Calculated properties

Q: What does r2SCAN+rVV10 give for orthorhombic ZrTa$_{2}$C$_{2}$ [Immm]?
A: The incompressibility is 223 GPa.

Q: What does DFT (r2SCAN) give for monoclinic Ca$_{2}$GaTaO$_{6}$ [P2$_{1}$/m]?
A: The incompressibility is 179 GPa.

Q: What does DFT (r2SCAN) give for low-temperature LaIr$_{2}$Si$_{2}$?
A: The incompressibility is 156 GPa.

Q: What does r2SCAN+rVV10 give for orthorhombic Pb$_{31}$RuSe$_{32}$ [Fmm2]?
A: The incompressibility is 52 GPa.

Q: What does r2SCAN+rVV10 give for monoclinic AgAuI$_{4}$ [C2/c]?
A: The incompressibility is 20 GPa.

Q: What does DFT (r2SCAN) give for Sm3AgN [Imma, orthorhombic]?
A: The incompressibility is 84 GPa.

Q: What does r2SCAN+rVV10 give for monoclinic GdSbBr$_{6}$ [C2]?
A: The incompressibility is 12 GPa.

Q: What does DFT (r2SCAN) give for orthorhombic SrLa$_{2}$Al$_{2}$O$_{7}$ [Cmcm]?
A: The incompressibility is 177 GPa.
Experimentally, SrLa2Al2O7 (I4/mmm) has a bulk modulus of 137 GPa.

Q: What does DFT-PBEsol give for Ba3CaZn2 [P4mm]?
A: The incompressibility is 18 GPa.

Q: What does DFT (r2SCAN) give for hexagonal Ca$_{5}$Ir$_{3}$O$_{12}$ [P$\bar{6}$2m]?
A: The incompressibility is 135 GPa.

Q: What does DFT (r2SCAN) give for monoclinic Li$_{2}$Ni$_{3}$AlO$_{6}$ [C2]?
A: The incompressibility is 167 GPa.

Q: What does DFT (r2SCAN) give for orthorhombic HfTaAs [Pnma]?
A: The incompressibility is 180 GPa.